Calculated properties

* SiO2 on strained Si0.75Ge0.25(001), lattice-matched in-plane to Si, Si dangling bond (backed by two Si and one Ge, a model of the Pb1 centre) with added F near the interface, 1.0 Å from interface 1 on the Si0.75Ge0.25 side: HSE06 hybrid DFT (remark: one site in one model; the site was built around H, so may be tight; a lower structure may be missing; not checked against measurements) ΔE(passivation) with F2 molecules as the source or sink of atoms, for ε_F at midgap in Si0.75Ge0.25 (negative values exothermic) -4.58 eV, passivation reaction energy (negative if exothermic) from HF, releasing 1/2 H2, Fermi level at mid-gap of Si0.75Ge0.25 -1.67 eV
* a-In2O3, In atom (bonded to 6 O; 3.95 Å from the defect) at an O vacancy (charge +2; the missing O was bonded to 3 In; nearest metals In at 2.1 Å, In at 2.2 Å, In at 2.5 Å, In at 3.4 Å and In at 3.8 Å): r2SCAN meta-GGA (remark: not checked against measurements; a learned potential made the glass; without the cell's charged background, about 0.2 eV higher per unit of positive charge; with the core hole its sign may differ) initial-state indium 1s core-electron binding energy minus its mean value in the film without defects -0.59 eV, In 1s binding energy shift in the initial-state approximation, relative to the same atom without the defect 0.04 eV